* AgAl3 (No. 59): r2SCAN meta-GGA V/N 16 Å³ per atom
* Li8Cd3 (No. 166): r2SCAN meta-GGA formation energy from the elements -0.2 eV per atom
* CsDyS2 (No. 194): r2SCAN meta-GGA mass per unit volume 5.15 g/cm³, ΔE vs. competing phases -141 meV/atom
* orthorhombic Y2TiO5 (No. 62): r2SCANh ε∞ 3.90, min ω_opt(Γ) 88 cm⁻¹, frequency of the highest optical mode at the Γ point (LO–TO splitting included) 901 cm⁻¹